NbNi2Sn [Fm-3m], (110) slab, 6.5 Å thin film / LDA (remark: doubtful: it includes the strain energy of another functional's geometry) / surface energy 1.8 J/m²
GaAl3PSb3 [R3m], (11-20) slab, 4.2 Å thin film / LDA (remark: doubtful: it includes the strain energy of another functional's geometry) / surface energy 0.6 J/m²
TiVSi4 [C2/m], (001) surface, 14.2 Å film / SevenNet-l3i5 (machine-learned potential) / surface energy 1.7 J/m²
Ca6AuSb2 [P-62m], (10-10) surface, 14.2 Å film / HISS (remark: doubtful: it includes the strain energy of another functional's geometry) / surface energy 0.5 J/m²
MgLaCu2Al [I-4m2], (100) surface, 4.1 Å film / r²SCAN / surface energy 1.1 J/m²
La3NiSi3 [Imm2], (010) slab, 10.8 Å thin film / r2SCAN+rVV10 / surface energy 1.6 J/m²
Ca2Zn3Al [Cm], (010) slab, 4.5 Å thin film / MACE-MPA-0 (machine-learned potential) / surface energy 0.8 J/m²
TiVO4 [I4_1md], (100) slab, 9.7 Å thin film / PBEsol / surface energy 0.6 J/m²
LaYAg2 [Fm-3m], (110) surface, 13.0 Å film / LDA (remark: doubtful: it includes the strain energy of another functional's geometry) / surface energy 1.0 J/m²
Ba4In2O [I41/amd], (001) surface, 15.2 Å film / r²SCAN / surface energy 0.5 J/m²
cadmium cyanamide (CdCN2) [R-3m], (10-10) slab, 6.1 Å thin film / r2SCAN+D3(BJ) / surface energy 0.9 J/m²
SrLaIr2Ga2 [P-3m1], (11-20) surface, 8.6 Å film / PBEsol / surface energy 1.1 J/m²
FrScSe2 [P6_3/mmc], (11-20) slab, 6.0 Å thin film / PBEsol / surface energy 0.4 J/m²
YScAl2N4 [R3m], (11-20) slab, 7.8 Å thin film / rev-vdW-DF2 (remark: doubtful: it includes the strain energy of another functional's geometry) / surface energy 2.4 J/m²
Zn4Al3 [P63/m], (0001) surface, 4.6 Å film / r²SCAN / surface energy 0.6 J/m²
Ag3Cu [R-3m], (10-10) slab, 8.1 Å thin film / EAM (force field) / surface energy 1.0 J/m²
PdSn [P6_3/mmc], (10-10) slab, 14.1 Å thin film / optB88-vdW (remark: doubtful: it includes the strain energy of another functional's geometry) / surface energy 1.0 J/m²
MnGaSi [I4/mmm], (001) slab, 9.2 Å thin film / PET-OMat-S (machine-learned potential) / surface energy 0.8 J/m²
Y2IrIn [P4/mmm], (110) surface, 9.7 Å film / HISS (remark: doubtful: it includes the strain energy of another functional's geometry) / surface energy 1.1 J/m²
Ti4Co [I4/m], (100) slab, 3.5 Å thin film / BLYP (remark: doubtful: it includes the strain energy of another functional's geometry) / surface energy 1.5 J/m²
Sn2NiF6 [P-3], (10-10) surface, 5.1 Å film / r²SCAN / surface energy 0.2 J/m²
In2GaAl2As5 [Imm2], (010) surface, 6.2 Å film / r²SCAN / surface energy 0.7 J/m²
Cd3Hg2STe4 [P1], (010) slab, 6.7 Å thin film / HSE06 / surface energy 0.2 J/m²
LuB12 [Fm-3m], (001) surface, 11.1 Å film / HSE06 (remark: doubtful: it includes the strain energy of another functional's geometry) / surface energy 4.2 J/m²